GGA-PBEsol predicts that a neutral Fe antisite on the La site in LaTi₂FeO₆ (No. 146) (40-atom cell) has a DOS within ~0.4 eV of E_F of 0.483 states/eV per atom, a spin polarisation of the electronic states near the Fermi level of -84.04 %, a net spin magnetization integrated over the cell of 17 μ_B and a largest local spin magnetic moment μ_spin of 3.539 μ_B.
WC predicts that Rh₁₅Ir₂Pt₁₉ (No. 2) (far pair) has a DOS within ~0.4 eV of E_F of 1.543 states/eV per atom.
r²SCAN gives Ge substituting for Sb (4-fold site) in Ca2IrNi4Sb3 (C222) (1 in 9) a DOS within ~0.4 eV of E_F of 0.816 states/eV per atom.
HSE gives a neutral B interstitial in TaW₇ (No. 166) (32-atom cell) a DOS within ~0.4 eV of E_F of 0.301 states/eV per atom.
HSE12s gives Pb replacing Si in YRe₄Si₂ (No. 136) (1 in 8) a DOS within ~0.4 eV of E_F of 0.349 states/eV per atom.
r²SCAN-L predicts that O replacing N in Ti₄SnSiN₂ (No. 187) (1 in 8) has a DOS within ~0.4 eV of E_F of 0.604 states/eV per atom.
OFR2 gives LaPtGaN (No. 129) a DOS within ~0.4 eV of E_F of 0.337 states/eV per atom.
LAK gives a neutral Pt vacancy in Ta6PtSn (Pm-3) (32-atom cell) a DOS within ~0.4 eV of E_F of 0.968 states/eV per atom.
GGA-PBEsol predicts that RuSn₂ (No. 140) has a DOS within ~0.4 eV of E_F of 0.681 states/eV per atom.
r²SCAN+D3(BJ)-ATM predicts that Ir replacing Mg in MgCu₂O₃ (No. 59) (1 in 8) (remark: doubtful) has a DOS within ~0.4 eV of E_F of 0.242 states/eV per atom and a net spin magnetization integrated over the cell of 3.266 μ_B.
HSE predicts that Cr replacing W (site 1 of 2) in W₂TiMoTe₈ (No. 156) (1 in 6) has a DOS within ~0.4 eV of E_F of 0.106 states/eV per atom, a net spin magnetization integrated over the cell of 0.063 μ_B and a largest local spin magnetic moment μ_spin of 3.035 μ_B.
r²SCAN gives Sc₃As₂S (No. 15) a DOS within ~0.4 eV of E_F of 0.319 states/eV per atom.
BEEF-vdW predicts that a neutral Sc antisite on the In site (10-fold site) in Sc₃Co₂In₄ (No. 174) (27-atom cell) has a DOS within ~0.4 eV of E_F of 0.644 states/eV per atom, a spin polarisation of the electronic states near the Fermi level of -9.90 %, a net spin magnetization integrated over the cell of 0.940 μ_B and a largest local spin magnetic moment μ_spin of 0.574 μ_B.
r²SCAN gives Fe replacing Ru in NaCl-type ruthenium monohydride (1 in 16) a DOS within ~0.4 eV of E_F of 0.571 states/eV per atom, a spin polarisation of the electronic states near the Fermi level of -0.30 %, a net spin magnetization integrated over the cell of 2.66 μ_B and a largest local spin magnetic moment μ_spin of 2.906 μ_B.
DFT-LDA gives Al replacing Nb in Nb₃S₄ (No. 176) (1 in 12) a DOS within ~0.4 eV of E_F of 0.362 states/eV per atom.
vdW-DF-C09 gives Pd₂NiZn (No. 123) a DOS within ~0.4 eV of E_F of 1.058 states/eV per atom.
vdW-DF-C09 predicts that a neutral Au-site vacancy in Sr₂Ca₂Au (No. 12) (30-atom cell) has a DOS within ~0.4 eV of E_F of 0.962 states/eV per atom.
GGA-PBEsol gives Mo replacing Nb in ScNbAs (No. 129) (1 in 8) a DOS within ~0.4 eV of E_F of 0.613 states/eV per atom.
GGA-PBEsol predicts that a neutral O-site vacancy (site 5 of 5) in Sr₃CaFe₄O₁₂ (No. 38) (40-atom cell) has a DOS within ~0.4 eV of E_F of 0.321 states/eV per atom, a spin polarisation of the electronic states near the Fermi level of -41.20 %, a net spin magnetization integrated over the cell of 26.46 μ_B and a largest local spin magnetic moment μ_spin of 2.723 μ_B.
HSE gives a neutral Mg-site vacancy (next to 6 Ag and 8 Mg) in Mg₄Ag₃ (No. 148) (28-atom cell) a DOS within ~0.4 eV of E_F of 0.282 states/eV per atom.
HSE predicts that Sr replacing Nb in 1T-niobium diselenide (1 in 9) has a DOS within ~0.4 eV of E_F of 0.376 states/eV per atom.
r²SCAN+D3(BJ) predicts that La₂ScRh₄Ge₃ (No. 21) has a DOS within ~0.4 eV of E_F of 0.573 states/eV per atom.
r²SCAN predicts that Mo replacing vanadium in A15 V₃Sn (16.7% Mo) has a DOS within ~0.4 eV of E_F of 1.073 states/eV per atom.
GGA-PBEsol predicts that Cu replacing Co (site 4 of 7) in Co₇Pd₂Ni (No. 156) (14.3% Cu) has a DOS within ~0.4 eV of E_F of 0.960 states/eV per atom, a spin polarisation of the electronic states near the Fermi level of -59.58 %, a net spin magnetization integrated over the cell of 11.28 μ_B and a largest local spin magnetic moment μ_spin of 1.819 μ_B.